Computed values

gaseous SeI4, name: selenium tetraiodide
functional: r2SCAN-D4//ωB97X-D3(BJ)
remark: not checked against measurements
vertical IP: 8.30 eV
adiabatic ionisation energy to the rearranged cation: 7.61 eV
adiabatic electron affinity (anion optimises to a rearranged structure): 3.85 eV